Simulation summary

Crystal; Space group; Case; Functional; Remark; Result
fluorinated monoclinic HfO2(-111) surface (18.3 F/nm²); -; "surface Hf atom (bonded to 4 F and 4 O; 2.2 Å below the adsorbate-free surface's top heavy atom; one of 2 alike) beside reacted SF4 (split into F3S (with no bond to the surface) and F (on Hf)), adsorbate coverage of 0.76 per nm²"; r²SCAN on r²SCAN+rVV10 geometries; "the surface is metastable, as it has a lower form; other products may be lower"; "Hf Bader charge (ground state) 2.73 e; final-state partial charge on Hf from Bader analysis, including the charge of the core hole 2.93 e; initial-state Hf 4f7/2 CLS range over like atoms (max − min) 0.09 eV"
reactant complex of the gas-phase abstraction Co(acac)2 + NH2 → Co(CH3C(O)CHC(CH2)O)(acac) + NH3; -; "quintet; acac: acetylacetonate"; PW6B95-D3(BJ)//ωB97X-D3(BJ); not checked against measurements; H − H(separated reactants) at 298 K -58.5 kJ/mol
the aqueous cleavage of the Si-O bond of Si(OH)2F-OSiH3 (a cluster model of SiO2) by HF2⁻; -; no further explicit waters, etchant at 1 mol/L, associative path; PBE0-D3(BJ)/SMD//B3LYP-D4; "this method missed its lab check; with so few waters the separated reactants lie too high, so the etchant seems too reactive"; "relative Gibbs energy of the pre-reactive complex (25 °C, separated reactants as zero) -12.9 kJ/mol; Gibbs free energy of the first transition state (Si-F bond formation) relative to the separated reactants at 25 °C 13.7 kJ/mol; Gibbs free energy of the intermediate (adduct) relative to the separated reactants at 25 °C -2.8 kJ/mol; ΔG(TS2, Si–O cleavage + H transfer) vs. separated reactants at 25 °C 28.1 kJ/mol; free energy of the product complex with respect to the isolated reactants at 25 °C -17.4 kJ/mol"
Ti5Si3; P63/mcm; Be on Ti's site, the lowest of the inequivalent sites; r²SCAN; not checked against measurements; defect formation energy of dissolved Be, chemical potentials fixed by bulk Be and bulk Ti 1.87 eV
β-phase Si3N4 (0001) surface with areal densities of 6.0 NH2/nm² and 6.0 NH/nm²; -; band of the N-H stretch of weakly hydrogen-bonded NH bonded to Hf and Si (one mode per cell) at the reacting site before the step N-Hf(NH2)(NEtMe)2* + NH3 → N-Hf(NH2)2(NEtMe)* + HNEtMe (earlier: Hf(NEtMe)4 binds at N-H and loses NEtMe as HNEtMe, then NH3 replaces the grafted group's NEtMe with NH2, releasing HNEtMe), supercell cross-section 1.5 nm²; r²SCAN+rVV10; "such values missed their lab check in r2SCAN+rVV10; rough for a hydrogen-bonded group"; 0→1 transition wavenumber (Morse oscillator estimate) 3361 1/cm
uncovered (111) face of In2O3 in its bixbyite form; -; F atom (bonded to 3 In of the surface) of reacted MoF6 (split into F5MoO (with O from the slab, on In) and F (on In)), adsorbate coverage of 0.56 per nm²; PBEsol ΔSCF on r²SCAN+rVV10 geometries; "not checked against measurements; other products may be lower"; ΔBE(F 1s) vs. F bonded to Mo in MoF6(g) -3.51 eV
Hf/Hf(0001), single adatom at an A-type step; -; -; transition-state theory on r²SCAN+rVV10 with PBEsol's prefactor; "this method missed its lab check on barriers; the slab's magnetism may be an artefact"; "hopping rate per path along the step edge, at its foot, at 25 °C 4.0 s⁻¹; hopping rate per path along the step edge, at its foot, at 100 °C 940 s⁻¹; hopping rate per path along the step edge, at its foot, at 250 °C 470000 s⁻¹; hopping rate per path along the step edge, at its foot, at 400 °C 1.5e+07 s⁻¹"
diffusion of Pt along the fcc Rh Σ5 (210)[001] symmetric tilt GB; -; -; GGA-PBEsol; the same calculation in r2SCAN missed its lab check; segregation energy relative to the most stable site in bulk Rh (negative = favourable) -0.28 eV